Calculated properties

According to GGA-PBEsol, Ta3NbAs4Se4 (space group C2) has a density of states within about 0.4 eV of the Fermi level of 0.575 states/eV per atom and a highest zone-centre vibration of the computed cell of 290.9 cm⁻¹.
At the r²SCAN level, the Hf(Y) defect in YLa₂Mg₅ (space group No. 12) (on 1 of 4 sublattice sites) shows a density of states within about 0.4 eV of the Fermi level of 0.751 states/eV per atom.
At the AM05 level, the Sb(Ta) defect in Pd₂Ta (space group No. 71) (on 1 of 9 sublattice sites) shows a density of states within about 0.4 eV of the Fermi level of 0.602 states/eV per atom.
According to SOGGA, the neutral Vac(Pt) defect (site 1 of 4) in Cu₂Pt₉Ta (space group No. 123) (calculated in a cell of 24 atoms) has a density of states within about 0.4 eV of the Fermi level of 0.891 states/eV per atom.
According to optPBE-vdW, the Hf(Ca) defect in SnIn₈Ca₂ (space group No. 65) (on 1 of 6 sublattice sites) has a density of states within about 0.4 eV of the Fermi level of 0.510 states/eV per atom.
According to r2SCAN+D3(BJ)-ATM, Ca2ScPt7P3 (space group I-4m2) has a density of states within about 0.4 eV of the Fermi level of 0.303 states/eV per atom.
At the GGA-PBEsol level, the neutral Vac(Pd) defect in Ga₈Pd₄Y (space group No. 12) (calculated in a cell of 26 atoms) shows a density of states within about 0.4 eV of the Fermi level of 0.336 states/eV per atom.
At the GGA-PBEsol level, the neutral Ge(C) defect in ordered Sn₀.₅Ge₃.₅C (space group No. 119) (calculated in a cell of 50 atoms) shows a density of states within about 0.4 eV of the Fermi level of 0.249 states/eV per atom.
According to HSE, the Pb(Sn) defect in D019 SnTi₃ (on 1 of 6 sublattice sites) has a density of states within about 0.4 eV of the Fermi level of 0.788 states/eV per atom.
At the GGA-PBEsol level, InPtRh₂ (space group No. 139) shows a density of states within about 0.4 eV of the Fermi level of 1.084 states/eV per atom.
At the HISS level, the W(Mo) defect in A15 Mo₃Ge (space group No. 223) (8.33% W doping) shows a density of states within about 0.4 eV of the Fermi level of 0.382 states/eV per atom.
At the r²SCAN level, a neutral C vacancy in TaNbCN (space group P63mc) (32-atom cell) shows a density of states within about 0.4 eV of the Fermi level of 0.311 states/eV per atom.
According to HISS, the Sb(Te) defect (next to 1 Ag and 3 Ga) in silver gallium ditelluride (space group No. 160) (on 1 of 14 sublattice sites) has a density of states within about 0.4 eV of the Fermi level of 0.168 states/eV per atom.
At the HSE level, a neutral C interstitial in Ba4Ag3Cu (space group Pmm2) (32-atom cell) shows a density of states within about 0.4 eV of the Fermi level of 0.585 states/eV per atom.
According to HISS, the Cu(Ni) defect (site 3 of 4) in Ni₈Y₃Ca (space group No. 8) (on 1 of 24 sublattice sites) has a density of states within about 0.4 eV of the Fermi level of 0.381 states/eV per atom.
At the r²SCAN level, HgSn₂PbTe₄ (space group No. 10) shows a density of states within about 0.4 eV of the Fermi level of 0.332 states/eV per atom.
At the DFT-LDA level, Au₆Rh₂Ti (space group No. 71) shows a density of states within about 0.4 eV of the Fermi level of 0.556 states/eV per atom.
At the HISS level, the Ge(Sb) defect in magnesium silver antimonide (space group No. 120) (on 1 of 8 sublattice sites) shows a density of states within about 0.4 eV of the Fermi level of 0.166 states/eV per atom.
According to DFT-LDA, Ir substituting for Rh in SrRhZnIn (space group R3m) (1 in 8) has a density of states within about 0.4 eV of the Fermi level of 0.546 states/eV per atom.
At the GGA-PBEsol level, a neutral Al-on-Y antisite in YCuZnAl2 (space group I4mm) (25-atom cell) (remark: doubtful: the average over energy may be far from the value at the Fermi level itself, and can even change the other way) shows a density of states within about 0.4 eV of the Fermi level of 0.373 states/eV per atom.
According to r²SCAN, Sc2HfZn6 (space group P6/mmm) has a density of states within about 0.4 eV of the Fermi level of 0.614 states/eV per atom.
According to rVV10, ordered Hf₀.₇₅Ti₀.₂₅SSe (space group No. 164) has a density of states within about 0.4 eV of the Fermi level of 0.197 states/eV per atom.
At the GGA-PBEsol level, the Bi(Se) defect (site 2 of 8) in V₉Se₈ (space group No. 1) (on 1 of 16 sublattice sites) shows a density of states within about 0.4 eV of the Fermi level of 0.657 states/eV per atom.
At the GAM level, Zn substituting for Pt (next to 8 Pt and 4 Rh) in Rh3Pt5 (space group I4/mmm) (5% Zn) shows a density of states within about 0.4 eV of the Fermi level of 1.604 states/eV per atom.
According to vdW-DF3-opt2, a neutral Pt-on-Ti antisite (13-fold site) in Ti3Pt4Si4 (space group C2/m) (33-atom cell) has a density of states within about 0.4 eV of the Fermi level of 0.572 states/eV per atom.
According to r2SCAN+D3(BJ), the neutral Hᵢ defect in In₃RhMg₁₂ (space group No. 123) (calculated in a cell of 32 atoms) has a density of states within about 0.4 eV of the Fermi level of 0.391 states/eV per atom.
According to OFR2, the neutral Pt(Au) defect in Au₃Pt₂Y₃ (space group No. 157) (calculated in a cell of 24 atoms) has a density of states within about 0.4 eV of the Fermi level of 0.535 states/eV per atom.
According to GGA-PBEsol, the neutral Mn(Al) defect in AlMn₄Ge (space group No. 26) (calculated in a cell of 24 atoms) (remark: doubtful) has a density of states within about 0.4 eV of the Fermi level of 0.972 states/eV per atom, a spin polarisation near the Fermi level of 11.92 %, a net spin moment of the cell of 24.57 μB and a largest spin moment on one atom of 2.273 μB.
At the BEEF-vdW level, the P(C) defect in UB₂C (space group No. 166) (on 1 of 6 sublattice sites) shows a density of states within about 0.4 eV of the Fermi level of 0.896 states/eV per atom, a spin polarisation near the Fermi level of 43.79 %, a net spin moment of the cell of 10.2 μB and a largest spin moment on one atom of 1.838 μB.
At the GGA-PBEsol level, the neutral Ni(P) defect in Ni₂CeP₂ (space group No. 139) (calculated in a cell of 25 atoms) (remark: doubtful: the average over energy may be far from the value at the Fermi level itself, and can even change the other way) shows a density of states within about 0.4 eV of the Fermi level of 1.453 states/eV per atom.
At the r2SCAN+rVV10 level, the Hf(Pt) defect in Pt₃Co (space group No. 221) (on 1 of 24 sublattice sites) shows a density of states within about 0.4 eV of the Fermi level of 0.734 states/eV per atom, a spin polarisation near the Fermi level of -24.66 % and a largest spin moment on one atom of 2.268 μB.
According to MS-B86bl, the Sb(In) defect in Bi2Te3-type diindium tritelluride (on 1 of 14 sublattice sites) (remark: doubtful: the cells may differ in a second way, such as a distortion that only some of them made, so their differences needn't come from the stated change) has a density of states within about 0.4 eV of the Fermi level of 0.173 states/eV per atom.